Computed values

We ran PBEsol Born charges on the cell's unreacted Si-H bonds (9, held in place) around the step SbH3(g) → SbH2* + H* (at two bonded surface atoms (bare Si and bare Si)) on H/Si(110) (H-capped everywhere but the reacting site) (supercell cross-section 1.3 nm²) (remark: not checked against measurements; the product may have lower forms; rough, from few k-points) and found that its total integrated IR intensity of their stretching bands after the step (out-of-plane polarization) is 50 km/mol.